formula, case, method, remark, "E_seg,min (from a bulk Rh interstitial site, negative if bound) [eV]"
C at the Σ3 (112)[1-10] symmetric tilt grain boundary in fcc Rh, one solute atom per 0.71 nm², GGA-PBEsol, the same calculation in r2SCAN missed its lab check, -0.55